DFT results

- hexagonal AlV2N(11-20) surface [P63/mmc], slab thickness = 7.1 Å: r²SCAN+D3(BJ) work function φ 3.77 eV
- monoclinic ordered MoTe1.25S0.75 [Cm]: HSE06 theoretical band gap Eg 1.32 eV
- triclinic Zn3Au9La [P-1], neutral vacant Zn site (6-fold site), relative to the pure elements, supercell of 26 atoms: HSE06 (remark: doubtful: it includes the strain energy of another functional's geometry) formation energy E_f 0.94 eV
- LuFrS2, (11-20)-oriented slab, with a thickness of about 8 Å, orientation given in the ordered crystal's own axes: SG4 electron affinity (EA) 1.72 eV
- trigonal Zn3Cu2Ni [P-3m1]: BEEF-vdW density of states within about 0.4 eV of the Fermi energy 0.357 states/eV per atom
- orthorhombic SnTiS3Se [Imm2], Te-for-Se substitution, 1 out of 6: r²SCAN+SOC (remark: doubtful: it includes the strain energy of another functional's geometry) energy of substitution 0.59 eV
- hexagonal Ca3Sr3As4P2 [P-62m], neutral As antisite on the P site, relative to the pure elements, supercell of 36 atoms: r2SCAN formation energy E_f -0.07 eV
- VRh4Pt4 [I4/mmm], (100) surface, 8.1 Å film: PBEsol density of states within about 0.2 eV of the Fermi energy 1.204 states/eV per atom
- orthorhombic YbLaSeS2 [Cmc21]: PBEsol bulk elastic modulus 78 GPa
- monoclinic PdNi3TiSc3 [C2/c]: PET-OMat-S (machine-learned potential) volume 15.9 Å^3/atom
- orthorhombic Ba3O [Cmme]: LDA density of states within about 0.2 eV of the Fermi energy 1.184 states/eV per atom
- cubic CuNiYLa(110) surface [F-43m], slab thickness = 9.8 Å: HSE06 work function φ 2.78 eV
- BeHg3Te4 [Amm2]: mBEEF volume 31.4 Å^3/atom
- rhombohedral YCaSeS(11-20) surface [R3m], slab thickness = 7.9 Å: HISS work function φ 2.37 eV
- HgGd, (110)-oriented slab, ~13 Å thick, outermost Gd replaced by Mn: PBEsol density of states within about 0.2 eV of the Fermi energy 1.028 states/eV per atom, degree of spin polarisation around EF -10.87 %, largest atomic spin magnetic moment 7.095 Bohr magnetons
- orthorhombic Co2RhRb2S4(110) surface [Fmmm], slab thickness = 4.9 Å: HISS ionization potential 3.81 eV
- tetragonal Sn4AuIr(101) surface [P4/mmm], slab thickness = 11.3 Å: PBEsol work function φ 4.20 eV
- tetragonal In4PtMg [I4/mcm]: MACE-MPA-0 (machine-learned potential) volume 22.5 Å^3/atom
- tetragonal Al2Ca3O6(101) surface [I4/mmm], slab thickness = 3.6 Å: vdW-DF3-opt1 electron affinity (EA) 2.61 eV
- rhombohedral PbCdO3(0001) surface [R-3], slab thickness = 10.0 Å: HSE06 surface energy 0.56 J m-2
- Pb3CdSeTe3 [Cm], (010) surface, 11.0 Å film: r2SCAN ionization potential 4.74 eV
- tetragonal PdY2Ca(110) surface [P4/mmm], slab thickness = 7.5 Å: TM (remark: doubtful: it includes the strain energy of another functional's geometry) surface energy 0.94 J m-2
- monoclinic CuNi2 [C2/c]: WC magnetic moment per atom 0.31 μ_B/atom
- YCd7Se8 [P4/mmm], far pair: TM density of states within about 0.4 eV of the Fermi energy 0.135 states/eV per atom